Crystal  Functional  Remark  Energy change on moving the defect from bulk NiSi to the boundary (negative if energetically favourable) [eV]
interstitial C hopping along the (101) twin boundary in MnP-type NiSi  PBEsol  not checked against measurements; some host atoms leave their sites in the lowest form  -1.34